Simulation summary

SCAN predicts that tetragonal NbSi2C3 [I-4m2] has a density of states within about 0.2 eV of the Fermi level of 0.444 states/eV per atom.
WC gives Ni4Zn3Al [I4/mmm] (on the lattice of Pt4Zn3Al) a density of states within about 0.2 eV of the Fermi level of 0.477 states/eV per atom.
HSE06 hybrid DFT gives WTa2Al [P42/mmc] a density of states within about 0.2 eV of the Fermi level of 0.864 states/eV per atom.
AM05 predicts that orthorhombic W2B3 [Imm2] has a density of states within about 0.2 eV of the Fermi level of 0.260 states/eV per atom.
AM05 predicts that tetragonal ZnFeY2C [P4/mmm] has a density of states within about 0.2 eV of the Fermi level of 0.405 states/eV per atom.
GGA-PBEsol predicts that tetragonal Ru2TaSi [P4/mmm] has a density of states within about 0.2 eV of the Fermi level of 0.619 states/eV per atom, a mean Fermi velocity of 4.714 10⁵ m/s, a shear modulus (Hill average) of 112.5 GPa, a Young's modulus (Hill average) of 297.7 GPa, an elastic constant C11 of 449.8 GPa and an elastic constant C12 of 172.7 GPa.
SOGGA predicts that tetragonal Ag2PtHf [I4/mmm] (using the HfPtPd2 cell parameters) has a density of states within about 0.2 eV of the Fermi level of 0.437 states/eV per atom and a mean Fermi velocity of 4.623 10⁵ m/s.
BEEF-vdW gives CaZnAsN [P4/nmm] a density of states within about 0.2 eV of the Fermi level of 0.236 states/eV per atom.
GGA-PBEsol gives orthorhombic MoWTiSi6 [Fmm2] a density of states within about 0.2 eV of the Fermi level of 0.324 states/eV per atom, a shear modulus (Hill average) of 162.2 GPa, a Young's modulus (Hill average) of 382.8 GPa, a Poisson's ratio (Hill average) of 0.180, a longitudinal speed of sound in a polycrystal of 7.821 km/s and a transverse speed of sound in a polycrystal of 4.888 km/s.
GGA-PBEsol gives cubic ordered Ta0.5Nb0.5Co3 [Fm-3m] a density of states within about 0.2 eV of the Fermi level of 0.979 states/eV per atom, a shear modulus (Hill average) of 151.3 GPa, a Young's modulus (Hill average) of 382.1 GPa, an elastic constant C11 of 414.9 GPa, an elastic constant C12 of 194.8 GPa and an elastic constant C44 of 187.3 GPa.
DFT-LDA gives rhombohedral PtTe [R-3m] ((0001) plane strained biaxially by +1.6%) a density of states within about 0.2 eV of the Fermi level of 0.480 states/eV per atom and a mean Fermi velocity of 7.795 10⁵ m/s.
r2SCAN+SOC predicts that Ru4C2SSe [P-6m2] has a density of states within about 0.2 eV of the Fermi level of 0.588 states/eV per atom.
HSE06 hybrid DFT predicts that rhombohedral ordered Si2.5Ge1.5C [R3m] has a density of states within about 0.2 eV of the Fermi level of 0.074 states/eV per atom.
r2SCAN+SOC predicts that tetragonal CdAuNi2 [P4/mmm] has a density of states within about 0.2 eV of the Fermi level of 0.941 states/eV per atom and a mean Fermi velocity of 2.852 10⁵ m/s.
LDA (VWN) predicts that SrAu4Sb [F-43m] has a density of states within about 0.2 eV of the Fermi level of 0.341 states/eV per atom.
GGA-PBEsol gives Pt5AlSn [P4/mmm] a density of states within about 0.2 eV of the Fermi level of 0.452 states/eV per atom, a shear modulus (Hill average) of 78.63 GPa, a Young's modulus (Hill average) of 209.0 GPa, an elastic constant C11 of 276.0 GPa, an elastic constant C12 of 177.0 GPa and an elastic constant C13 of 161.7 GPa.